Compound, Symmetry, observed, Theory, E_f [eV/atom]
rubidium hexachloroantimonate(V), "C2/c, No. 15", -, r²SCAN+rVV10, -1.36
ordered ZnSe0.8S0.2, "R3m, No. 160", -, r²SCAN+rVV10, -0.85
Ga2IrNi5, "Pbam, No. 55", -, DFT-r2SCAN, -0.25
α-BiO5PbV, -, -, DFT-r2SCAN, -1.95
Al5Ir6Zn, "Cmmm, No. 65", -, DFT-r2SCAN, -0.95
CuPd72Si23, "P1, No. 1", -, DFT-r2SCAN, -0.58
alpha-germanium monoselenide, "Pnma, No. 62", formation enthalpy -50.3 kJ/mol (298.15 K), r²SCAN+rVV10, -0.21
Nb36O96SnSr5, "C2, No. 5", -, DFT-r2SCAN, -2.93